Calculated properties

Q: What does RPBE give for the (0001) surface plane of Pr4N2F in R-3m?
A: The E_ads(N) from RPBE is -0.83 eV.

Q: What does RPBE give for the (211) surface of La4SnSb2 in I-42d?
A: The E_ads(N) from RPBE is -2.27 eV.